First-principles data

O10 P3 Sn2 (Cm, #8), cell parameters taken from Pb2P3O10 by BEEF-vdW (remark: doubtful: the average over energy may be far from the value at the Fermi level itself, and can even change the other way) => average DOS within approximately ±0.4 eV of the Fermi level 0.231 states/eV per atom
ordered Mg0.25Cd0.625Zn0.125O (P4mm, #99) by r2SCAN+rVV10 => average DOS within approximately ±0.4 eV of the Fermi level 0.151 states/eV per atom
Cd1 Cu3 O6 Sn2 (P4mm, #99) by r2SCAN+rVV10 (remark: doubtful: a missing or small moment may come from starting with too little spin, or none) => average DOS within approximately ±0.4 eV of the Fermi level 0.249 states/eV per atom
ordered Hf0.5Zr0.5WCN (C2/m, #12) by HSE06 => average DOS within approximately ±0.4 eV of the Fermi level 0.313 states/eV per atom